At the HSE level, TlBaLaI6 (thallium barium lanthanum iodide) in No. 149 shows a calculated smallest direct band-gap energy E_g,dir of 4.05 eV.
According to r2SCAN+rVV10, Ba2MnS3 in Pnma has a calculated energy band gap of 1.97 eV.
At the r²SCAN level, GdZr4C5 (gadolinium zirconium carbide) in No. 129 (remark: the magnetic order is undecided) shows a highest magnetic moment on any atom of 6.89 μB, a magnetization of 0.60 T, an abs(P(E_F)) of 7 % and a ferromagnetic stabilization energy relative to the lowest competing magnetic order of 1 meV per magnetic atom.
According to HSE, Rb2Pd3Se4 (rubidium palladium selenide) in No. 69 has a calculated smallest direct band-gap energy E_g,dir of 1.82 eV.
According to HSE06 with spin-orbit coupling, Tl3TaS4 (thallium tantalum sulfide) in No. 215 has a difference between the direct and fundamental band gaps (HSE06+SOC) of 0.15 eV and a decrease in the HSE06 bandgap on including SOC of 0.41 eV.
At the r2SCAN+rVV10 level, Cs3ReO5 in Cmcm shows a formation energy per atom of -2.03 eV atom⁻¹.
According to GGA-PBE, AlKPCl7 in No. 146 has a mass density of 1.49 g/cm³, a decomposition energy (negative if stable) of 36 meV per atom and an E_coh of 3.13 eV atom⁻¹.
According to r2SCAN+U, MgV2O4 (magnesium vanadium oxide) in No. 88 has a calculated smallest direct band-gap energy E_g,dir of 1.57 eV.